Simulation summary

| Formula | Symmetry | Theory | Result |
|---|---|---|---|
| CuBiBaS3 | No. 63 | r²SCAN+rVV10 | mean atomic volume 23.7 Å³/atom |
| AlZnPt4Li2 | No. 123 | r²SCAN | G-modulus 56 GPa; E 150 GPa |